Ni₆GeTe₂ (space group I4mm), (100)-oriented surface, film thickness 7.4 Å
functional: HSEsol
remark: doubtful: it includes the strain energy of another functional's geometry
surface energy σ: 1.27 J/m^2

Mn₃N, (11-20) slab, approximately 8 Å thick, with Fe on the outermost Mn sites
functional: r²SCAN
remark: doubtful
net magnetic moment μ: 1.05 μB per atom

ordered CdS₀.₅Te₀.₅ (space group Pmn2₁), (100)-oriented surface, film thickness 8.7 Å
functional: Stillinger-Weber (force field)
surface energy σ: 0.69 J/m^2

CaTi2O4-type MgAl₂O₄, Au substitutional on Al, 1/12 substitution
functional: HSE06
a: 2.823 Å
b-axis length: 9.275 Å
c: 9.389 Å
average distance from the dopant site to its 6 nearest neighbors: 2.122 Å
volumetric strain based on volume per atom: 3.464 %